Computed values

Calculations on MoO$_{12}$W$_3$ in Pmm2 (under biaxial strain of -4.5% in the (001) plane) with PBEsol yield a distance from Mo to its farthest first-shell neighbor of 1.844 Å and a lattice strain Δd/d$_0$ of the (001) planes of 7.338 %.